{"formula": "Ag2PdAuCl6", "sg": "P1", "xc": "r2SCAN+rVV10", "effective mass m_n* for electrons 11° away from [01−1] [m_e]": 8.0, "effective mass m_n* for electrons 21° away from [1−10] [m_e]": 17, "effective mass m_n* for electrons 6° away from [111] [m_e]": 30}
{"formula": "Mg2HgZnS4", "sg": "I-42m", "xc": "r2SCAN meta-GGA", "conduction-band effective mass parallel to the ab plane [m_e]": 0.22, "m_e* along c [m_e]": 0.28}
{"formula": "Rb2NaVF6", "sg": "R-3m", "xc": "r2SCAN+U", "conduction-band effective mass parallel to the ab plane [m_e]": 47}
{"formula": "NaYTeSe", "sg": "R3m", "xc": "r2SCAN+rVV10", "conduction-band effective mass parallel to the ab plane [m_e]": 0.45, "m_e* along c [m_e]": 0.68}
{"formula": "C12H22N6O10", "sg": "P-1", "xc": "r2SCAN+rVV10", "m_e*[010] [m_e]": 9.1, "electron mass 8° off the c-axis [m_e]": 39}
{"formula": "Li3Sc2PuTe6", "sg": "C2/m", "xc": "r2SCAN+rVV10", "electron mass 9° off the a-axis [m_e]": 6.2, "m_e*[010] [m_e]": 10, "electron mass 9° off the ab-plane normal [m_e]": 24}
{"formula": "Cu2TcI6", "sg": "R-3", "xc": "r2SCAN+rVV10", "conduction-band effective mass parallel to the ab plane [m_e]": 1.7, "m_e* along c [m_e]": 2.7}
{"formula": "Li3LaAs2", "sg": "P-3m1", "xc": "r2SCAN meta-GGA", "conduction-band effective mass parallel to the ab plane [m_e]": 0.34, "m_e* along c [m_e]": 0.49}
{"formula": "LaAsS3", "sg": "P21/m", "xc": "r2SCAN meta-GGA", "electron mass 5° off the a-axis [m_e]": 0.33, "m_e*[010] [m_e]": 0.47, "electron mass 5° off the ab-plane normal [m_e]": 1.5}
{"formula": "KSr3BiO6", "sg": "R-3c", "xc": "r2SCAN meta-GGA", "conduction-band effective mass parallel to the ab plane [m_e]": 0.47, "m_e* along c [m_e]": 0.54}
{"formula": "CsKZnCl4", "sg": "P2_1/m", "xc": "r2SCAN+rVV10", "electron mass 4° off the c-axis [m_e]": 0.43, "m_e*[010] [m_e]": 0.44, "effective electron mass at 4° to the a* axis [m_e]": 0.46}
{"formula": "Ba2Sb4SiS10", "sg": "P4_2/mbc", "xc": "r2SCAN+rVV10", "conduction-band effective mass parallel to the ab plane [m_e]": 0.45, "m_e* along c [m_e]": 0.64}